* Co4GeSi3 [R3], -1% uniaxial strain along [11-20]: GFN1-xTB (tight binding) atomic volume 11.6 Å³/atom
* Ga$_3$PAs$_2$ [P3m1, #156], (0001) plane strained biaxially by +0.5%: PBE0@PBE calculated electronic band gap 1.90 eV
* SnGe$_3$Se$_4$ [Cc, #9]: PBE effective mass of electrons 0.21 mₑ
* Sb$_2$S$_3$, 2D form, both in-plane lattice constants changed by +1.5%: HSE06@PBE E$_{vac}$ − E$_{CBM}$ 4.03 eV